## amorphous oxide with a metal composition of In:Ga:Zn = 10:1:1, O atom (bonded to 4 In; 3.56 Å from the defect) at an O vacancy (charge +2; the missing O was bonded to 3 In; nearest metals In at 2.4 Å, In at 2.6 Å, In at 2.9 Å, In at 2.9 Å and Zn at 3.2 Å)
DFT-r2SCAN results
remark: such values missed their lab check; a learned potential made the glass
C_Q(¹⁷O): 1.82 MHz
asymmetry η$_{Q}$ of the quadrupole coupling tensor: 0.44